Calculated properties

r²SCAN gives a Ga atom (with a share of the trapped electrons; neighbours O at 1.91, 1.92 and 1.94 Å; nearest metal Zn at 2.51 Å; 1.72 Å from the defect) at an O vacancy holding one H (charge -1; as H on metal; the missing O was bonded to 1 Ga and 2 Zn; nearest metals Zn at 1.6 Å, Ga at 1.7 Å, Zn at 2.1 Å, Zn at 2.8 Å and Zn at 3.7 Å) in reduced-density amorphous InGaZnO4 (ρ = 5.24 g cm⁻³) (remark: a learned potential made the glass; it may ionize in a larger cell; metals trap two of the electrons, and in HSE06 such forms are almost never as stable as charge +1) a number of s electrons gained within the atom's sphere on introducing the defect of 0.11. PBE0-D3(BJ) predicts that gaseous GaBr has a dipole moment μ of 2.59 D, a HOMO energy level of -7.37 eV, a calculated HOMO–LUMO gap of 5.61 eV, a zero point energy of 1.6 kJ mol⁻¹, a standard absolute molar entropy, 298 K of 252 J/(mol K) and a harmonic wavenumber of the strongest infrared band of 260 1/cm.